{"compound": "BiCeTe", "space_group": "P4/nmm, no. 129", "system": "-3% (100) biaxial strain", "method": "r2SCAN", "remark": "doubtful: the cells may be in different spin or electronic states, so their differences needn't come from the stated change", "net magnetization [μ_B/atom]": 0.27}
{"compound": "MnPb4Se2Te3", "space_group": "I4mm, no. 107", "method": "WC", "remark": "not the ground state", "net magnetization [μ_B/atom]": 0.50}
{"compound": "B2 MnPd", "system": "-1.2% (001) biaxial strain", "method": "WC", "remark": "not the ground state", "net magnetization [μ_B/atom]": 2.20}
{"compound": "Fe2Hf2In", "space_group": "P4/mbm, no. 127", "method": "LDA", "net magnetization [μ_B/atom]": 0.50}
{"compound": "Co3NiPd2Pt2", "space_group": "I-4m2, no. 119", "system": "-0.75% (100) biaxial strain", "method": "HSE06", "net magnetization [μ_B/atom]": 1.13}
{"compound": "Cu2GaMn", "space_group": "Fm-3m, no. 225", "system": "tetrahedral magnetic structure", "method": "LDA", "remark": "doubtful", "net magnetization [μ_B/atom]": 0.00}
{"compound": "MnPd2Pt9", "space_group": "P4/mmm, no. 123", "system": "in the MnCo2Pt9 lattice", "method": "r2SCAN", "remark": "doubtful", "net magnetization [μ_B/atom]": 0.37}
{"compound": "F6GaInNi", "space_group": "P312, no. 149", "method": "rMS-RPBEl", "net magnetization [μ_B/atom]": 0.22}
{"compound": "U3Si2C2", "space_group": "I4/mmm", "method": "HSE06", "net magnetization [μ_B/atom]": 0.74}
{"compound": "NiCo2Sn2", "space_group": "Pmma", "method": "WC", "net magnetization [μ_B/atom]": 0.10}
{"compound": "AuCo2In3Ni4", "space_group": "Pm, no. 6", "method": "vdW-DF-cx", "net magnetization [μ_B/atom]": 0.39}
{"compound": "RbKCo4Te4", "space_group": "C2/m", "system": "spins alternating (110) planes", "method": "LDA", "net magnetization [μ_B/atom]": 0.00}
{"compound": "D019 Co3Mo", "space_group": "P63/mmc, no. 194", "method": "LDA", "net magnetization [μ_B/atom]": 0.00}
{"compound": "Fe5Mn2Pd3", "space_group": "P2/m, no. 10", "method": "PBEsol", "remark": "doubtful", "net magnetization [μ_B/atom]": 0.92}
{"compound": "Hf3MnPd12", "space_group": "P4/mmm, no. 123", "system": "[001]–[110] shear strain: +3%", "method": "r2SCAN", "net magnetization [μ_B/atom]": 0.28}
{"compound": "CoCu3Mo4Nb4Ti4", "space_group": "P-43m, no. 215", "method": "HSE06", "net magnetization [μ_B/atom]": 0.10}
{"compound": "CoFeMnPt", "space_group": "Imm2, no. 44", "system": "uniaxial strain ∥ [100]: -2.4%", "method": "HSE12s", "remark": "doubtful: it relaxed to a cell whose proportions differ from the given one's by over 8%", "net magnetization [μ_B/atom]": 0.00}
{"compound": "Fe2PdPtTe8", "space_group": "C2/m, no. 12", "system": "+1% (001) biaxial strain", "method": "PBEsol", "net magnetization [μ_B/atom]": 0.16}
{"compound": "FeO6Pb2Ta", "space_group": "Pmm2, no. 25", "method": "HSEsol", "remark": "not the ground state", "net magnetization [μ_B/atom]": 0.50}
{"compound": "Fe3Mo", "space_group": "Pm-3n, no. 223", "method": "r2SCAN", "remark": "doubtful", "net magnetization [μ_B/atom]": 1.47}
{"compound": "FeNTi", "space_group": "P4/nmm, no. 129", "system": "up-down-up-down spin configuration", "method": "PBEsol", "net magnetization [μ_B/atom]": 0.00}
{"compound": "Cl6CsFeMn", "space_group": "P312, no. 149", "method": "PBEsol", "remark": "not the ground state", "net magnetization [μ_B/atom]": 1.03}
{"compound": "Fe3Mn3NiPd", "space_group": "Cmcm, no. 63", "system": "under an applied pressure of 3 GPa", "method": "PBEsol", "net magnetization [μ_B/atom]": 1.98}
{"compound": "Ba2FePtO6", "space_group": "Fm-3m", "method": "mBEEF", "net magnetization [μ_B/atom]": 0.60}